{"compound": "W7Mo", "space_group": "P-4m2", "system": "-3% uniaxial strain along [110]", "method": "r²SCAN", "density of states within about 0.2 eV of the Fermi level [states/eV per atom]": 0.312, "energy relative to the unstrained cell [meV/atom]": 15.07, "uniaxial stress, positive in tension [GPa]": -9.985}
{"compound": "tetragonal LiCa2LaTi4O12", "space_group": "I4/mmm, #139", "method": "LDA", "lowest optical phonon at the zone centre (negative if imaginary) [cm⁻¹]": -198.8}
{"compound": "orthorhombic TiRuIr2O8", "space_group": "Cmm2, #35", "system": "under uniaxial strain of +1.6% in the [010] direction, other dimensions fixed", "method": "PBE", "mean distance to the nearest neighbour [Å]": 1.986, "shortest distance from O to its first shell of neighbours [Å]": 1.977, "longest distance from O to its first shell of neighbours [Å]": 2.058}
{"compound": "cubic PdSb3", "space_group": "Im-3, #204", "method": "SevenNet-0 (machine-learned potential)", "shear modulus (Hill average) [GPa]": 12.26, "Young's modulus (Hill average) [GPa]": 34.58, "elastic constant C11 [GPa]": 87.29, "elastic constant C12 [GPa]": 52.35, "elastic constant C44 [GPa]": 9.65, "Poisson's ratio (Hill average)": 0.410}
{"compound": "titania(B)", "space_group": "C2/m, #12", "method": "PBE", "remark": "doubtful: it includes the strain energy of another functional's geometry", "energy of formation [eV per atom]": -3.02, "experimental value": "TiO2 (rutile, P42/mnm): formation enthalpy -945 kJ/mol, or -3.26 eV/atom (298 K)"}
{"compound": "orthorhombic Si3C2Ge", "space_group": "Cmc21, #36", "method": "PET-MAD-S 1.6 (machine-learned potential)", "volume [Å³ per atom]": 13.0}
{"compound": "monoclinic ZrSSe", "space_group": "C2/m, #12", "method": "PBE+D3(BJ)", "energy of formation [eV per atom]": -1.50}
{"compound": "rhombohedral MgZn4S4Se", "space_group": "R3m, #160", "system": "under uniaxial strain of +4.5% in the [0001] direction, other dimensions fixed", "method": "PBEsol", "hole mass (harmonic mean over directions) [m_e]": 0.498, "energy relative to the unstrained cell [meV/atom]": 16.54, "uniaxial stress, positive in tension [GPa]": 5.471}
{"compound": "trigonal Pb2MgS2Se", "space_group": "P-3m1, #164", "system": "(0001) biaxial strain, ε = +3%", "method": "PBEsol", "strain normal to the (0001) plane [%]": -2.955}
{"compound": "Mg3Sb2", "space_group": "P-3m1", "system": "on the lattice of Mg3Bi2", "method": "PBE", "remark": "doubtful", "elastic constant C11 [GPa]": 57.08, "elastic constant C12 [GPa]": 25.81, "elastic constant C13 [GPa]": 12.56, "elastic constant C33 [GPa]": 60.40, "elastic constant C44 [GPa]": 5.93}
{"compound": "PtPd3Si4", "space_group": "R3", "system": "on the lattice of PtNi3Si4", "method": "r²SCAN", "calculated band gap [eV]": 0.00}
{"compound": "YSc2N3", "space_group": "C2/m", "system": "+1% biaxial strain in the (001) plane", "method": "MACE-MPA-0+D3(BJ) (machine-learned potential)", "remark": "without LO-TO splitting", "top optical phonon [cm⁻¹]": 620}